* sinoite (Si2N2O), P_Si-P_Si associate, charge 0, atom: N with 1 P at 1.53 Å and 1 Si at 1.66 Å, 1.5 Å from the defect: HSE06 ΔSCF on r²SCAN geometries (remark: such values missed their lab check) core-level N 1s binding-energy shift (relative to the perfect crystal) -1.37 eV
* unsupported 8-cation-layer Hf0.5Zr0.5O2 (101) slab cleaved from the centrosymmetric orthorhombic Pbcn phase, 3 H2O adsorbed on each side of the slab per 41 Å² cell, Hf and Zr on alternating planes, indexed to a 4.9 × 5.7 × 5.2 Å bulk cell: r²SCAN+rVV10 (remark: not checked against measurements) effective coordination number in cation layer 1 (counted from the surface, mean of both faces) 5.55, effective coordination number in cation layer 2 (counted from the surface, mean of both faces) 5.9, effective coordination number in cation layer 3 (counted from the surface, mean of both faces) 5.8, effective coordination number in cation layer 4 (counted from the surface, mean of both faces) 5.8
* Si–O bond-breaking reaction in aqueous H2PO4⁻ etching of SiGe oxide, modeled by the Si(OH)3-OGe(OH)3 cluster, explicit solvation by 3 further H2O, 1 mol dm⁻³ etchant, by an associative mechanism: PBE0-D3(BJ)/SMD//B3LYP-D4 (remark: this method missed its lab check; the change with temperature is unreliable) log10 of the Eyring rate per bond in s⁻¹ (80 °C, 1 mol/L of etchant) 2.9, log10 of the Eyring rate per bond in s⁻¹ (160 °C, 1 mol/L of etchant) 3.1
* beta-Ga2O3 (C2/m), C on O's site next to Ti on Ga's site, charge 0, spin 1/2, on the Ga site with 6 O at a mean 2.00 Å and the O site with 3 Ga at a mean 1.87 Å, about Cs symmetry, nucleus: O with 3 Ga at 1.84 to 1.96 Å, 3.02 Å from the atom with the most spin: r²SCAN on HSE06 geometries (remark: this charge is never the stable one) quadrupole coupling eQVzz/h of ¹⁷O 6.33 MHz, net spin on the atom (in its Voronoi cell) 0.029 electrons
* p(2×2)-O on Ru(0001) at a quarter monolayer in hcp hollows, band of the rock of CH3 bonded to three Ru (the lower in wavenumber of 2 such; one mode per cell) at the reacting site after the step AlMe3 → AlMe2* + Me*, 1.0 nm² surface cell: PBEsol (remark: such values missed their lab check in r2SCAN+rVV10; the product may have lower forms) harmonic wavenumber 549 cm-1
* the reaction RuCl2(CO)3* + AlH2* → RuCl(CO)3* + AlH2Cl* on Al/Ru-terminated RuAl(110): RPBE//rev-vdW-DF2 (remark: this method puts whole depositions too far uphill) reaction energy (each species adsorbed separately) -1.57 eV
* cubic diamond (C), As_C-N_C associate, charge state +1, Cs symmetry: HSE06 at r²SCAN's lattice mean distance from N to 2 C neighbours (for the defect's N) 1.436 Å
* HfAl2O5 (amorphous), reaction Al-O + H2 → Al-H + H-O of one molecule with one Al-O bond, at one 1.73 Å bond picked for a low product, with the attacked Al bonded to 4 O, and the leaving O to 3 Al at angles of 116° and 125° to the bond, at the transition state: r²SCAN+rVV10 (remark: a learned potential made the glass; the attacked bond doesn't fully break) imaginary wavenumber with the rest of the glass held still 1016 cm-1, distance from the attacked Al to the leaving O 1.82 Å, distance from the attacked Al to the molecule's attacking H 1.82 Å, distance from the molecule's attacking H to the transferred H 1.12 Å, distance from the leaving O to the transferred H 1.16 Å
* zincblende ZnS (F-43m, #216), Ti_Zn center, total magnetic moment 1 μB for q = +1 and 2 μB for q = 0: HISS mass-weighted displacement ΔQ between the charge states (+1/0) 1.73 amu^½ Å, largest displacement of an atom between the charge states (+1/0) 0.09 Å
* bilayer of α-In2Se3-type In2S3 (fourfold side down) on α-In2Se3-type In2S3 (fourfold side up) sliding from AcBbA BcCaB to AcBbA CaAbC stacking, 2 GPa pressure applied perpendicular to the layers, first letter is the lowest site, anion sites in capitals: optB86b-vdW (remark: not checked against measurements; a layer's own planes slip at some shifts, so it may keep its form only by symmetry) lattice constant (fixed at the lone layer's) 3.882 Å, change in the electrostatic potential step (vacuum above minus below) -31.2 mV, switchable 2D polarization (half the magnitude of the change in the vertical dipole per area) 0.138 pC/m
* single interstitial Zr atom in a-Ti35Al15N50, inserted into the largest voids, then relaxed, average over sites: r2SCAN (remark: a learned potential made the glass) Bader charge of Zr (at the easiest hop's saddle) 1.83 e, Bader volume of Zr (at the easiest hop's saddle) 13.6 Å³, magnetic moment of Zr (at the easiest hop's saddle) 0.1 μB, distance from Zr to its nearest atom (at the easiest hop's saddle) 2.11 Å
* gaseous ZnCl(NEt2), name: chloro(diethylamido)zinc: G0W0@ωB97X-D3(BJ)//ωB97X-D3(BJ) (remark: not checked against measurements) binding energy of occupied level 20 (counted from the highest, with levels of like energy grouped) 27.5 eV